Calculated properties

the reaction CH2N* → HCN* + H* on Ir(111); rev-vdW-DF2 (remark: the saddle is mainly another motion than the bond's breaking); C-H distance in the transition state (breaking bond) 1.20 Å; magnitude of the transition state's imaginary frequency (rigid slab) 48 cm-1; net Bader charge on the adsorbate in the transition state -0.45 e; zero-point correction to the forward barrier -0.11 eV
the reaction cyclo[CH(O)CH2CH2CHCHCH2CH2CH]* → cyclo[CCH2CH2CH(O)CHCH2CH2CH]* + H* on Ru(0001); rev-vdW-DF2; C-H distance in the transition state (breaking bond) 1.53 Å; magnitude of the transition state's imaginary frequency (rigid slab) 775 cm-1; net Bader charge on the adsorbate in the transition state -1.02 e; zero-point correction to the forward barrier -0.12 eV
reaction Rh(MeCp)(chd)* → Rh(cyclo[CH2CHCHCHCHCH])(MeCp)* + H* on Rh(211), chd: 1,3-cyclohexadiene; rev-vdW-DF2 (remark: DFT didn't follow the whole path); C-H distance in the transition state (breaking bond) 1.11 Å; magnitude of the transition state's imaginary frequency (rigid slab) 95 cm-1; net Bader charge on the adsorbate in the transition state -0.06 e; zero-point correction to the forward barrier -0.02 eV
reaction Cu(dmap)2* + O* → Cu(CH3N(CH3)CH2C(CH3)O)(dmap)* + OH* on Cu(111), dmap: 1-dimethylamino-2-propoxide; rev-vdW-DF2; C-H distance in the transition state (breaking bond) 1.45 Å; H-O distance in the transition state (forming bond) 1.15 Å; magnitude of the transition state's imaginary frequency (rigid slab) 1077 cm-1; net Bader charge on the adsorbate in the transition state -0.97 e; zero-point correction to the forward barrier -0.19 eV
elementary step CH₃CHCH₂* + * → CH₂CHCH₂* + H* on Mo(111); rev-vdW-DF2; C-H distance in the transition state (breaking bond) 1.50 Å; magnitude of the transition state's imaginary frequency (rigid slab) 910 cm-1; net Bader charge on the adsorbate in the transition state -0.85 e; zero-point correction to the forward barrier -0.13 eV
the reaction CH4* → CH3* + H* on Al/Ni-terminated NiAl(110); rev-vdW-DF2; C-H distance in the transition state (breaking bond) 1.61 Å; magnitude of the transition state's imaginary frequency (rigid slab) 1029 cm-1; net Bader charge on the adsorbate in the transition state -0.24 e; zero-point correction to the forward barrier -0.14 eV
elementary step CHCHCCHCHC* + * → CCHCHCCHC* + H* on Co(0001); rev-vdW-DF2; C-H distance in the transition state (breaking bond) 1.68 Å; magnitude of the transition state's imaginary frequency (rigid slab) 738 cm-1; net Bader charge on the adsorbate in the transition state -1.40 e; zero-point correction to the forward barrier -0.12 eV
CH₃CH* + O* -> CH₃C* + OH* on Ni (111); rev-vdW-DF2; C-H distance in the transition state (breaking bond) 1.41 Å; H-O distance in the transition state (forming bond) 1.38 Å; magnitude of the transition state's imaginary frequency (rigid slab) 1453 cm-1; net Bader charge on the adsorbate in the transition state -0.98 e; zero-point correction to the forward barrier -0.13 eV
hydrogen transfer from adsorbed CHNH₂ to the Si-terminated TiSi(210) surface (b < c < a setting) to form adsorbed CNH₂; rev-vdW-DF2; C-H distance in the transition state (breaking bond) 1.69 Å; magnitude of the transition state's imaginary frequency (rigid slab) 963 cm-1; net Bader charge on the adsorbate in the transition state -1.34 e; zero-point correction to the forward barrier -0.15 eV